| Crystal | Symmetry | System | Functional | Remark | net magnetic moment μ [μB/atom] | experiment |
|---|---|---|---|---|---|---|
| tetragonal Cd4MnS4Se | I-4, tetragonal | ferromagnetic configuration | DFT-r2SCAN | - | 0.50 | - |
| cubic MnCo2Ge | Fm-3m, cubic | +2% biaxial strain parallel to (111), zero out-of-plane strain | DFT-r2SCAN | - | 1.26 | unstrained MnCo2Ge (Heusler, Fm-3m): saturation moment per atom 1.23 μB |
| tetragonal Cs2CuF4 | I4/mmm, tetragonal | - | DFT-r2SCAN | - | 0.14 | - |
| trigonal MnTiSb2 | P-3m1, trigonal | magnetic configuration: parallel | DFT (LDA) | - | 0.74 | - |
| triclinic V2MoTe6 | P-1, triclinic | - | DFT-HSE06 | doubtful | 0.16 | - |
| tetragonal Pd9Ni2Au | P4/mmm, tetragonal | external pressure of 12 GPa | mBEEF | - | 0.37 | - |
| tetragonal Mn3CoFe6Ni6 | I4mm, tetragonal | +1.5% [001] uniaxial strain | DFT-PBEsol | - | 1.68 | - |
| trigonal HfVSn2S8 | P3m1, trigonal | AFM, alternating (0001) planes | rVV10 | - | 0.00 | - |
| rhombohedral Co4Ga3Sn | R-3m, rhombohedral | - | DFT-r2SCAN | - | 0.31 | - |
| tetragonal MnFe3Co3Pt | P4mm, tetragonal | -3% biaxial strain parallel to (001), zero out-of-plane strain | DFT (LDA) | not the ground state; doubtful | 0.44 | - |
| SnMn3STe3 | P3m1 | - | DFT-HSE06 | - | 1.88 | - |
| Fe6InSi | R-3m | - | DFT (LDA) | - | 1.49 | - |